First-principles data

With rev-vdW-DF2, we obtain for sulfur in-diffusion at Rh(110) (1.6 sulfur atoms nm⁻², surface to subsurface (depth ≤ 2.15 Å), most stable site in each region) (remark: not checked against measurements; the saddle leads to a state with a displaced host atom) a preexponential factor A at 300 °C of 9.5e+11 s⁻¹.